Simulation summary

ωB97M-V//ωB97X-D3(BJ) run on the gas-phase ion-pair formation e⁻ + SiH3(NC4H8) → SiH3⁻ + NC4H8⁺ (rearranged) + e⁻, ligand: pyrrolidino (remark: not checked against measurements) finished: thermochemical reaction threshold ΔE(0 K) = 7.54 eV
B2GP-PLYP-D3(BJ)//ωB97X-D3(BJ) run on gas-phase dissociative ionization e⁻ + HfCp2(OH) → HfCp2⁺ + OH + 2 e⁻ (remark: not checked against measurements) finished: thermochemical reaction threshold ΔE(0 K) = 10.85 eV
PBE0-D3(BJ)//ωB97X-D3(BJ) run on gas-phase dissociative electron attachment e⁻ + SnMe2F → SnMe2 + F⁻ (remark: not checked against measurements) finished: thermochemical reaction threshold ΔE(0 K) = 0.78 eV
ωB97M-V//ωB97X-D3(BJ) run on gas-phase ion-pair formation e⁻ + Se(SiMe3)F → SeF⁻ + SiMe3⁺ + e⁻ (remark: not checked against measurements) finished: thermochemical reaction threshold ΔE(0 K) = 7.23 eV
B2GP-PLYP-D3(BJ)//ωB97X-D3(BJ) run on gas-phase dissociative electron attachment e⁻ + Ru(allyl)2(CO)2 → Ru(allyl)2(CO)⁻ + CO (remark: not checked against measurements) finished: thermochemical reaction threshold ΔE(0 K) = 0.80 eV
CCSD(T)//ωB97X-D3(BJ) run on the gas-phase dissociative electron attachment e⁻ + SiClI2 → SiClI + I⁻ (remark: not checked against measurements) finished: thermochemical reaction threshold ΔE(0 K) = -1.55 eV
ωB97M-V//ωB97X-D3(BJ) run on the gas-phase dissociative ionization e⁻ + ZrMe2 → ZrMe + CH3⁺ + 2 e⁻ (remark: not checked against measurements; a ground state's spin is unsure) finished: thermochemical reaction threshold ΔE(0 K) = 12.66 eV
ωB97M-V//ωB97X-D3(BJ) run on gas-phase dissociative electron attachment e⁻ + Nb(NtBu)(OH)2 → Nb(OH)2⁻ + NtBu (remark: not checked against measurements) finished: thermochemical reaction threshold ΔE(0 K) = 4.58 eV
ωB97M-V//ωB97X-D3(BJ) run on the gas-phase ion-pair formation e⁻ + HfH4 → HfH3⁺ + H⁻ + e⁻ (remark: not checked against measurements) finished: thermochemical reaction threshold ΔE(0 K) = 9.93 eV
CCSD(T)//ωB97X-D3(BJ) run on dissociative electron capture by gaseous SbI2 to give SbI + I⁻ (remark: not checked against measurements) finished: thermochemical reaction threshold ΔE(0 K) = -1.02 eV
PBE0-D3(BJ)//ωB97X-D3(BJ) run on the gas-phase ion-pair formation e⁻ + ZrCl2(NMe2) → ZrCl(NMe2)⁺ + Cl⁻ + e⁻ (remark: not checked against measurements) finished: thermochemical reaction threshold ΔE(0 K) = 8.04 eV
CCSD(T)//ωB97X-D3(BJ) run on Br atom elimination from SbBr3 upon gas-phase electron capture to leave the SbBr2⁻ anion (remark: not checked against measurements; a ground state's spin is unsure) finished: thermochemical reaction threshold ΔE(0 K) = 0.72 eV